First-principles data

An O atom (bonded to 1 In, 1 Ga and 1 Zn; 2.95 Å from the defect) at an O vacancy holding two H (charge 0; as two H on metals; the missing O was bonded to 2 Ga and 1 Zn; nearest metals Ga at 1.9 Å, Zn at 2.1 Å, Ga at 2.2 Å, In at 3.4 Å and Ga at 3.7 Å) in low-density a-InGaZnO4 (ρ = 5.24 g/cm³) was studied in LAK on r2SCAN geometries (remark: such values missed their lab check; a learned potential made the glass), where its ¹⁷O QCC (C_Q) equals 4.98 MHz.